Computed values

compound; space group; system; functional; remark; d_NN(Cu–O) at q = -3 [Å]; d_NN(Cu–O) at q = -4 [Å]; d_NN(Cu–O) at q = -5 [Å]
hafnium silicate (HfSiO4); I4_1/amd; copper interstitial (Cu_i); r²SCAN; this charge state isn't settled; 1.96; 1.94; 1.93